orthorhombic Mg3Cu2Ga3 (space group Cmcm, No. 63)
functional: DFT-r2SCAN
imaginary dielectric function ε2 (interband only) at 3 eV: 14
imaginary dielectric function ε2 (interband only) at 5 eV: 3.4

Ti5N2 (space group C2/c)
functional: DFT-r2SCAN
imaginary dielectric function ε2 (interband only) at 0.5 eV: 64
imaginary dielectric function ε2 (interband only) at 0.75 eV: 52
imaginary dielectric function ε2 (interband only) at 1 eV: 39
imaginary dielectric function ε2 (interband only) at 1.25 eV: 30
imaginary dielectric function ε2 (interband only) at 1.5 eV: 22
imaginary dielectric function ε2 (interband only) at 2 eV: 18

tetragonal Pt2RhSn (space group P4/mmm, No. 123)
functional: DFT-r2SCAN
imaginary dielectric function ε2 (interband only) at 0.5 eV: 15
imaginary dielectric function ε2 (interband only) at 0.75 eV: 22
imaginary dielectric function ε2 (interband only) at 1 eV: 31
imaginary dielectric function ε2 (interband only) at 1.25 eV: 37
imaginary dielectric function ε2 (interband only) at 1.5 eV: 49
imaginary dielectric function ε2 (interband only) at 2 eV: 36

cubic PdSnAs (space group F-43m, No. 216)
functional: DFT-r2SCAN
imaginary dielectric function ε2 (interband only) at 3 eV: 15
imaginary dielectric function ε2 (interband only) at 5 eV: 8.4

orthorhombic Ca5YPd6 (space group Cmmm, No. 65)
functional: DFT-r2SCAN
imaginary dielectric function ε2 (interband only) at 0.5 eV: 35
imaginary dielectric function ε2 (interband only) at 0.75 eV: 54
imaginary dielectric function ε2 (interband only) at 1 eV: 47
imaginary dielectric function ε2 (interband only) at 1.25 eV: 37
imaginary dielectric function ε2 (interband only) at 1.5 eV: 20
imaginary dielectric function ε2 (interband only) at 2 eV: 7.7

Hf2AsP (space group R3m)
functional: DFT-r2SCAN
imaginary dielectric function ε2 (interband only) at 0.5 eV: 23
imaginary dielectric function ε2 (interband only) at 0.75 eV: 49
imaginary dielectric function ε2 (interband only) at 1 eV: 42
imaginary dielectric function ε2 (interband only) at 1.25 eV: 31
imaginary dielectric function ε2 (interband only) at 1.5 eV: 24
imaginary dielectric function ε2 (interband only) at 2 eV: 20

tetragonal La2NiCu3Ga4 (space group P-4m2, No. 115)
functional: DFT-r2SCAN
imaginary dielectric function ε2 (interband only) at 0.5 eV: 86
imaginary dielectric function ε2 (interband only) at 0.75 eV: 46
imaginary dielectric function ε2 (interband only) at 1 eV: 29
imaginary dielectric function ε2 (interband only) at 1.25 eV: 24
imaginary dielectric function ε2 (interband only) at 1.5 eV: 18
imaginary dielectric function ε2 (interband only) at 2 eV: 15

rhombohedral Ca3Ag3Au (space group R-3, No. 148)
functional: DFT-r2SCAN
imaginary dielectric function ε2 (interband only) at 3 eV: 3.5
imaginary dielectric function ε2 (interband only) at 5 eV: 3.5

Hf2Zn3Al (space group Fmmm)
functional: DFT-r2SCAN
imaginary dielectric function ε2 (interband only) at 0.5 eV: 32
imaginary dielectric function ε2 (interband only) at 0.75 eV: 23
imaginary dielectric function ε2 (interband only) at 1 eV: 23
imaginary dielectric function ε2 (interband only) at 1.25 eV: 25
imaginary dielectric function ε2 (interband only) at 1.5 eV: 21
imaginary dielectric function ε2 (interband only) at 2 eV: 16

Cs2AgI (space group Cmcm)
functional: r2SCAN+rVV10
imaginary dielectric function ε2 (interband only) at 0.5 eV: 0.26
imaginary dielectric function ε2 (interband only) at 0.75 eV: 6.1
imaginary dielectric function ε2 (interband only) at 1 eV: 5.4
imaginary dielectric function ε2 (interband only) at 1.25 eV: 4.4
imaginary dielectric function ε2 (interband only) at 1.5 eV: 5.7
imaginary dielectric function ε2 (interband only) at 2 eV: 2.8

hexagonal CsCr3F9 (space group P6/mmm, No. 191)
functional: r2SCAN+U
imaginary dielectric function ε2 (interband only) at 3 eV: 0.03
imaginary dielectric function ε2 (interband only) at 5 eV: 0.08

monoclinic Ca3Pt4Ga2 (space group C2/m, No. 12)
functional: DFT-r2SCAN
imaginary dielectric function ε2 (interband only) at 0.5 eV: 71
imaginary dielectric function ε2 (interband only) at 0.75 eV: 50
imaginary dielectric function ε2 (interband only) at 1 eV: 30
imaginary dielectric function ε2 (interband only) at 1.25 eV: 19
imaginary dielectric function ε2 (interband only) at 1.5 eV: 13
imaginary dielectric function ε2 (interband only) at 2 eV: 9.0

rhombohedral Ta3C (space group R-3m, No. 166)
functional: DFT-r2SCAN
imaginary dielectric function ε2 (interband only) at 3 eV: 15
imaginary dielectric function ε2 (interband only) at 5 eV: 11

rhombohedral SrRhGa2 (space group R-3m, No. 166)
functional: DFT-r2SCAN
imaginary dielectric function ε2 (interband only) at 0.5 eV: 20
imaginary dielectric function ε2 (interband only) at 0.75 eV: 36
imaginary dielectric function ε2 (interband only) at 1 eV: 39
imaginary dielectric function ε2 (interband only) at 1.25 eV: 17
imaginary dielectric function ε2 (interband only) at 1.5 eV: 9.8
imaginary dielectric function ε2 (interband only) at 2 eV: 7.7

tetragonal Fe9ZnSi2 (space group I4/mmm, No. 139)
functional: DFT-r2SCAN
imaginary dielectric function ε2 (interband only) at 3 eV: 14
imaginary dielectric function ε2 (interband only) at 5 eV: 6.3

orthorhombic La6RuAu5 (space group Immm, No. 71)
functional: DFT-r2SCAN
imaginary dielectric function ε2 (interband only) at 0.5 eV: 80
imaginary dielectric function ε2 (interband only) at 0.75 eV: 34
imaginary dielectric function ε2 (interband only) at 1 eV: 21
imaginary dielectric function ε2 (interband only) at 1.25 eV: 15
imaginary dielectric function ε2 (interband only) at 1.5 eV: 16
imaginary dielectric function ε2 (interband only) at 2 eV: 22

tetragonal Ca4ScGa5 (space group P4/mmm, No. 123)
functional: DFT-r2SCAN
imaginary dielectric function ε2 (interband only) at 3 eV: 10
imaginary dielectric function ε2 (interband only) at 5 eV: 5.0

trigonal Rb3Ag2CaBr9 (space group P-3m1, No. 164)
functional: r2SCAN+rVV10
imaginary dielectric function ε2 (interband only) at 0.5 eV: 21
imaginary dielectric function ε2 (interband only) at 0.75 eV: 10
imaginary dielectric function ε2 (interband only) at 1 eV: 7.2
imaginary dielectric function ε2 (interband only) at 1.25 eV: 1.9
imaginary dielectric function ε2 (interband only) at 1.5 eV: 1.4
imaginary dielectric function ε2 (interband only) at 2 eV: 2.6

tetragonal SrLaAg2 (space group P4/mmm, No. 123)
functional: DFT-r2SCAN
imaginary dielectric function ε2 (interband only) at 0.5 eV: 36
imaginary dielectric function ε2 (interband only) at 0.75 eV: 46
imaginary dielectric function ε2 (interband only) at 1 eV: 23
imaginary dielectric function ε2 (interband only) at 1.25 eV: 15
imaginary dielectric function ε2 (interband only) at 1.5 eV: 11
imaginary dielectric function ε2 (interband only) at 2 eV: 9.7

cubic Rh2CrAl (space group Fm-3m, No. 225)
functional: DFT-r2SCAN
imaginary dielectric function ε2 (interband only) at 3 eV: 12
imaginary dielectric function ε2 (interband only) at 5 eV: 10

monoclinic MgSc2Ta3N6 (space group C2/m, No. 12)
functional: DFT-r2SCAN
imaginary dielectric function ε2 (interband only) at 3 eV: 4.7
imaginary dielectric function ε2 (interband only) at 5 eV: 3.6

hexagonal Sr2Ga3Si (space group P-6m2, No. 187)
functional: DFT-r2SCAN
imaginary dielectric function ε2 (interband only) at 0.5 eV: 23
imaginary dielectric function ε2 (interband only) at 0.75 eV: 18
imaginary dielectric function ε2 (interband only) at 1 eV: 16
imaginary dielectric function ε2 (interband only) at 1.25 eV: 9.7
imaginary dielectric function ε2 (interband only) at 1.5 eV: 8.6
imaginary dielectric function ε2 (interband only) at 2 eV: 8.9

tetragonal Pd4Zn2InSn (space group P4/mmm, No. 123)
functional: DFT-r2SCAN
imaginary dielectric function ε2 (interband only) at 0.5 eV: 29
imaginary dielectric function ε2 (interband only) at 0.75 eV: 7.2
imaginary dielectric function ε2 (interband only) at 1 eV: 3.1
imaginary dielectric function ε2 (interband only) at 1.25 eV: 1.8
imaginary dielectric function ε2 (interband only) at 1.5 eV: 1.3
imaginary dielectric function ε2 (interband only) at 2 eV: 2.6

hexagonal Li2CuAs (space group P63/mmc, No. 194)
functional: DFT-r2SCAN
imaginary dielectric function ε2 (interband only) at 3 eV: 11
imaginary dielectric function ε2 (interband only) at 5 eV: 8.6